DFT results

Calculations on Bi2FeAlO6 (R3) (+3% biaxial strain in the (0001) plane, other dimensions held) with r2SCAN (remark: not the ground state; doubtful) yield a hole effective mass mh* harmonically averaged over directions of 2.199 m_0.